Simulation summary

[r2SCAN] beta-Si3N4, nearest-neighbor Mg(Si)–Ge(Si) pair, charge -1, Cs symmetry, atom: the defect's Mg, with 4 N as neighbours: single-atom (Einstein) wavenumber (stiffest axis, with all other atoms held) = 518 cm-1, single-atom (Einstein) wavenumber (middle axis, with all other atoms held) = 473 cm-1, single-atom (Einstein) wavenumber (softest axis, with all other atoms held) = 380 cm-1
[PBEsol ΔSCF on HSE06 geometries] As-terminated In0.5Ga0.5As(001) capped with Al2O3, In atom (bonded to 1 H at 2.11 Å and 3 As at 2.56 to 2.58 Å; bonded to the added H; 8.0 Å into the In0.5Ga0.5As from the interface) at interstitial H (charge +1; 9.0 Å into the In0.5Ga0.5As from the interface) in a stack (remark: atoms' shifts narrowly missed their lab check; one small model of the interface; the alloy is an ordered stand-in): core-level In 3d binding-energy shift (relative to the mean line inside the In0.5Ga0.5As without the defect) = 0.62 eV, initial-state part of the In 3d shift (relative to the mean line inside the In0.5Ga0.5As without the defect) = 0.62 eV, final-state (screening) part of the In 3d shift (relative to the mean line inside the In0.5Ga0.5As without the defect) = 0.00 eV